wurtzite cadmium(II) telluride (P6_3mc), (11-20) surface, 4.7 Å thick layer / GGA-PBE / ionization potential: 5.58 eV [experiment: CdTe (F-43m): ionisation energy 5.8 eV]
wurtzite aluminium nitride (P6_3mc), (11-20) surface, 9.4 Å thick layer / GGA-PBEsol / ionization potential: 5.89 eV [experiment: AlN (P63mc): ionisation energy 9.5 eV (air-exposed epitaxial film, unchanged after sputter and anneal, synchrotron ARUPS)]
W2MoS5Se (Cm), sheet, 2 layers / PBE+D3(BJ) (remark: doubtful) / ionization potential: 4.91 eV
gallium(III) phosphate (I-4), (1 0 0) surface, 7.4 Å thick layer / GGA-PBEsol / ionization potential: 8.58 eV
CuPt-ordered InGaP2 (R3m), (11-20) surface, 8.0 Å thick layer / HSE06@PBE / ionization potential: 5.70 eV
orthorhombic magnesium germanium nitride, (1 0 0) surface, 13.7 Å thick layer / r²SCAN / ionization potential: 5.04 eV
LiNbO3-type magnesium metasilicate, (11-20) surface, 4.9 Å thick layer / GGA-PBEsol / ionization potential: 6.23 eV
InGaSe2 (indium gallium selenide) (R3m), 2D form, thickness 1 layer / PBE+D3(BJ) (remark: doubtful) / ionization potential: 5.84 eV